Ca$_2$Ni$_3$IrSn$_4$ intermetallic [P$\bar{4}$m2, no. 115] | DFT-r2SCAN | Sn 5p orbital occupancy per atom 3.1 | band center ε_5p − E$_F$ of occupied Sn states -3.17 eV
Y$_3$AgIn intermetallic [Cmcm, no. 63] | DFT-r2SCAN | formation energy per atom -0.4 eV per atom
Ta$_4$Ni$_5$Sn$_5$ intermetallic [I$\bar{4}$, no. 82] | r²SCAN+SOC | VB spin splitting 12 meV | linear spin-splitting coefficient for holes 0.17 eV Å | conduction band spin-splitting energy 0.00 meV | linear spin-splitting coefficient of the conduction band 0.07 eV Å
TiNbO$_4$ (titanium niobium oxide) [Cm, no. 8] | r²SCAN+U | formation energy per atom -3.1 eV per atom
CuPSe$_2$ [Pnma, no. 62] | DFT-r2SCAN | formation energy per atom -0.1 eV per atom
Nb$_6$CoGa$_2$ intermetallic [P$\bar{6}$2m, no. 189] | DFT-r2SCAN | C$_{11}$ 301 GPa | C$_{12}$ 122 GPa | C$_{13}$ 137 GPa | C$_{33}$ 277 GPa | C$_{44}$ 89.0 GPa
BaRhIrCu intermetallic [R3m, no. 160] | DFT-r2SCAN | total magnetic moment per atom 0.2 Bohr magnetons per atom
Gd6Al2SiS14 [P3] | DFT-r2SCAN | E above hull 0.0 meV/atom | cohesive energy E$_c$ 5.30 eV per atom | volumetric mass density 4.98 g/cm³
AgSn2SbTe4 [P2/m] | r²SCAN+rVV10 | average QTAIM atomic volume of Ag 21.1 Å^3 | average QTAIM atomic volume of Sn 25.1 Å^3 | average QTAIM atomic volume of Sb 26.2 Å^3 | average QTAIM atomic volume of Te 34.6 Å^3
Rb$_2$AgVBr$_6$ (rubidium silver vanadium bromide) [C2/m, no. 12] | DFT-HSE06 | calculated bandgap 2.1 eV
C5H8NO4Tl [P21] | r²SCAN+rVV10 shifted to the HSE06 gap | refractive index n for 589 nm light polarised at 32° to the c axis 1.72 | refractive index n at 47° from [100] (λ = 589 nm) 1.76 | refractive index at 589 nm for light polarized along b 1.78
In$_3$GaSn intermetallic [P2$_1$/m, no. 11] | DFT-r2SCAN | volume-normalised absorption cross-section of a small spherical particle in water over 400–700 nm 4.4 μm²/μm³ | volume-normalised absorption cross-section of a small spherical particle in water over 700–1350 nm 1.2 μm²/μm³
Y$_2$Cr$_2$O$_7$ (yttrium chromium oxide) [I4$_1$/a, no. 88] | r²SCAN+U | electron density-of-states effective mass 2.0 mₑ | N$_C$ (300 K) 7.3e+19 cm^-3 | energy offset of the next same-spin conduction band 0.16 eV | energy distance to the bottom of the conduction band of opposite spin 1.67 eV | m$_h$ 3.3 mₑ | valence band DOS mass 6.4 mₑ
MoFe2Ni [I-4m2] | DFT-r2SCAN | magnetisation μ$_{0M}$ 0.88 T | spin polarisation P(E$_F$) -9 %
K4TlPu3Se8 [R-3m] | r²SCAN+rVV10 | N(E$_F$) including spin-orbit coupling 0.82 per eV per atom
Y$_2$Cu$_3$Si (yttrium copper silicide) [Pmm2, no. 25] | DFT-r2SCAN | mean Bader charge on yttrium atoms 1.72 e | mean Bader charge on copper atoms -0.83 e | mean Bader charge on silicon atoms -0.95 e
HoAu intermetallic [Pm$\bar{3}$m, no. 221] | DFT-r2SCAN | N(E$_F$) including spin-orbit coupling 0.46 per eV per atom
Ca3Pd4Sn7 [C2/m] | DFT-r2SCAN | NN Pd–Sn separation 2.67 Å | NN Ca–Pd separation 3.23 Å | NN Ca–Sn separation 3.25 Å
C$_{22}$H$_{18}$O$_8$Zn [C2, no. 5] | r²SCAN+rVV10 | B/G 2.64 | v$_l$ 3.42 km/s | transverse sound velocity 1.71 km/s | mean sound velocity v$_m$ 1.92 km/s | θ$_D$ 267 K | theoretical minimum κ$_L$ 0.83 W/m-K
CsRuS$_2$O$_8$ [C2/m, no. 12] | DFT-r2SCAN | electron density-of-states effective mass 17 mₑ | N$_C$ (300 K) 1.8e+21 cm^-3 | energy offset of the next same-spin conduction band 1.18 eV | m$_h$ 7.6 mₑ | valence band DOS mass 7.6 mₑ | effective density of states in the valence band at room temperature 5.2e+20 cm^-3
Na$_2$Zn$_2$(C$_2$O$_4$)$_3$·2H$_2$O [P2$_1$/c, no. 14] | r²SCAN+rVV10 | electron density-of-states effective mass 15 mₑ | N$_C$ (300 K) 1.5e+21 cm^-3 | energy of the next conduction band above the lowest one 0.00 eV | m$_h$ 16 mₑ | valence band DOS mass 14 mₑ | effective density of states in the valence band at room temperature 1.3e+21 cm^-3
CuCd$_2$GaTe$_4$ (copper cadmium gallium telluride) [I$\bar{4}$2m, no. 121] | DFT-HSE06 | calculated min. direct gap 1.34 eV | calculated band gap with SOC 1.06 eV | calculated min. direct gap (incl. SOC) 1.06 eV
LaMnNi3Al [P-6m2] | DFT-r2SCAN | bulk resistivity times mean free path along the axis where the product is largest 22.9 ×10⁻¹⁶ Ω m² | transport spin polarization -8 %
Gd$_3$FeO$_6$ (gadolinium iron oxide) [Cmc2$_1$, no. 36] | DFT-HSE06 | calculated bandgap 4.3 eV